Calculated properties

When La2InGe (P21/m) is calculated with r²SCAN, the magnetization is 0.098 T and the spin polarisation P(E_F) is 37 %.
We ran r²SCAN+U+rVV10 on C6H12CuN6O10 (P-1) and found that its magnetization is 0.037 T.
When CuMnNiSe4 (Imma) is calculated with r²SCAN, the magnetization is 0.35 T and the spin polarisation P(E_F) is 84 %.
We ran r²SCAN on CoIrY (Imma) and found that its magnetization is 0.40 T and its spin polarisation P(E_F) is -38 %.
We ran r²SCAN on Fe6IrRh (P4/mmm) and found that its magnetization is 2.21 T and its spin polarisation P(E_F) is -26 %.
We ran r²SCAN+U on AgFeCr2O8 (P-3m1) and found that its magnetization is 0.36 T.
When F12Li3Na3V2 (R-3c) is calculated with r²SCAN+U, the magnetization is 0.20 T.
When Co3Fe2Pt2 (C2/m) is calculated with r²SCAN, the magnetization is 1.62 T and the spin polarisation P(E_F) is -51 %.
When CsMn4S8 (R-3m) is calculated with r²SCAN+rVV10, the magnetization is 0.18 T and the spin polarisation P(E_F) is -41 %.
We ran r²SCAN on CeTcMnSi2 (I-4m2) and found that its magnetization is 0.49 T and its spin polarisation P(E_F) is -4 %.
When Ag2F8PbTl (P2/m) is calculated with r²SCAN, the magnetization is 0.066 T and the spin polarisation P(E_F) is -100 %.
We ran r²SCAN on AlGeV6 (Pm-3) and found that its magnetization is 0.26 T and its spin polarisation P(E_F) is -25 %.
We ran r²SCAN on TaFe2Pd8 (C2/m) and found that its magnetization is 0.55 T and its spin polarisation P(E_F) is -13 %.
We ran r²SCAN on La2Co5Si4 (Fmmm) and found that its magnetization is 0.26 T and its spin polarisation P(E_F) is 27 %.
When Cu3O12Ti4Y (Im-3) is calculated with r²SCAN+U, the magnetization is 0.11 T and the spin polarisation P(E_F) is -100 %.
We ran r²SCAN on Ta2VCo9 (P4/mmm) and found that its magnetization is 0.46 T and its spin polarisation P(E_F) is -90 %.
We ran r²SCAN on CuZrTiSe4 (Imma) and found that its magnetization is 0.071 T and its spin polarisation P(E_F) is 81 %.
We ran r²SCAN on AgMg3Y4 (P4/mmm) and found that its magnetization is 0.037 T and its spin polarisation P(E_F) is 2 %.
When La5Ge3F (I4/mcm) is calculated with r²SCAN, the magnetization is 0.088 T and the spin polarisation P(E_F) is 62 %.
We ran r²SCAN on CuMnZrS4 (Imma) and found that its magnetization is 0.35 T and its spin polarisation P(E_F) is 99 %.
We ran r²SCAN on F12NaSc4 (I4/mmm) and found that its magnetization is 0.046 T and its spin polarisation P(E_F) is 99 %.
We ran r²SCAN on Y8C4Bi (C2/m) and found that its magnetization is 0.14 T and its spin polarisation P(E_F) is 79 %.
When CuC4N10H10Cl2 (P-1) is calculated with r²SCAN+rVV10, the magnetization is 0.044 T.
We ran r²SCAN on TlNiUS3 (Cmcm) and found that its magnetization is 0.083 T and its spin polarisation P(E_F) is 100 %.
We ran r²SCAN on PdSn2Y2 (C2/m) and found that its magnetization is 0.048 T and its spin polarisation P(E_F) is 49 %.
When As2Ni9Sb (P4/mmm) is calculated with r²SCAN, the magnetization is 0.27 T and the spin polarisation P(E_F) is -25 %.
We ran r²SCAN on AuFe2Pd6 (C2/m) and found that its magnetization is 0.74 T and its spin polarisation P(E_F) is -60 %.
We ran r²SCAN+U on Br6CeIn2K (R3) and found that its magnetization is 0.029 T.
When AlBi2MgO6 (P2_1/c) is calculated with r²SCAN, the magnetization is 0.060 T and the spin polarisation P(E_F) is -13 %.
We ran r²SCAN on B2EuH6 (C2/m) and found that its magnetization is 1.06 T.
We ran r²SCAN on AlMnNiPd (I-4m2) and found that its magnetization is 1.02 T and its spin polarisation P(E_F) is -10 %.
When RhTi2 (Cmcm) is calculated with r²SCAN, the magnetization is 0.071 T and the spin polarisation P(E_F) is -11 %.